At the DFT (LDA) level, La3AuAl3Si2 (space group P-62m) shows a formation enthalpy of -0.66 eV/atom. At the hybrid DFT (HSE06) level, Al1 Ni1 (space group #59) (remark: doubtful: it includes the strain energy of another functional's geometry) shows a formation enthalpy of -0.66 eV/atom. As measured, Al1 Ni1 (B2, Pm-3m) has a formation enthalpy of -120 kJ/mol. According to optB88-vdW, Se6 Sn1 W2 (space group #12) (remark: doubtful: it includes the strain energy of another functional's geometry) has a formation enthalpy of -0.38 eV/atom. At the SevenNet-0 (machine-learned potential) level, MoPtNi2 (space group I4/mmm) (remark: doubtful: it relaxed to a cell whose proportions differ from the given one's by over 8%) shows a formation enthalpy of -0.30 eV/atom. At the vdW-DF3-opt2 level, As4 Be1 Ge2 Zn1 (space group #82) shows a formation enthalpy of -0.14 eV/atom. At the PET-OMAD-S (machine-learned potential) level, Cd2 Mg2 Se1 Te3 (space group #42) shows a formation enthalpy of -0.66 eV/atom. At the PET-OMAD-S (machine-learned potential) level, ordered Ta0.75Nb0.25 (space group #225) shows a formation enthalpy of 0.00 eV/atom. According to r2SCAN+SOC, SrPdF6 (space group Fm-3m) has a formation enthalpy of -2.52 eV/atom. At the hybrid DFT (HSE06) level, As2 Ga3 In1 N2 (space group #156) (remark: doubtful: it includes the strain energy of another functional's geometry) shows a formation enthalpy of 0.00 eV/atom. At the DFT-PBEsol level, Zr2BTe (space group R-3m) shows a formation enthalpy of -0.81 eV/atom. According to RPA@r2SCAN, O4 Sb1 Sc1 (space group #65) has a formation enthalpy of -2.57 eV/atom. At the DFT (r2SCAN) level, Ni2GaAl (space group Fm-3m) shows a formation enthalpy of -0.52 eV/atom.